First-principles data

When the point defect La(Al) in alpha-Al2O3 (R-3c) (charge +1, spin 1/2, about C1 symmetry, nucleus: Al with 6 O at 1.78 to 2.22 Å, 2.22 Å from the atom with the most spin) is calculated with DD-PBE0 on HSE06 geometries, the aluminum-27 nuclear quadrupole coupling eQV_zz/h is -7.98 MHz and the Voronoi atomic spin population ρ is -0.008 electrons.